Computed values

Rh(PF<sub>3</sub>)<sub>3</sub>* on the Si-terminated RhSi(011) surface (MnP structure type, axes b < a < c) by rev-vdW-DF2 -> nearest-neighbour Rh_ads–Si_surf distance 2.49 Å, d<sub>min</sub>(Rh_ads-Rh_surf) 2.92 Å, max. Rh-P bond length (adsorbate) 2.24 Å, max. F-P bond length (adsorbate) 1.59 Å